r2SCAN predicts that an H atom (neighbours Zn at 1.64 Å (which has 3 O), In at 1.98 Å (5 O); nearest O at 2.70 and 2.76 Å) at an O vacancy holding one H (charge 0; as H on metal; the missing O was bonded to 3 In and 1 Zn; nearest metals Zn at 1.8 Å, In at 2.2 Å, In at 2.4 Å, In at 2.6 Å and Zn at 3.0 Å) in InGaZnO4 (amorphous) (remark: not checked against measurements; a learned potential made the glass; it may ionize in a larger cell; this form is never the stable one in HSE06) has a ¹H Fermi contact hyperfine coupling of 7.4 MHz, a smallest-magnitude principal value of the ¹H hyperfine tensor of 6.6 MHz, an intermediate-magnitude principal value of the ¹H hyperfine tensor of 6.8 MHz and a largest-magnitude eigenvalue of the ¹H hyperfine matrix of 8.8 MHz.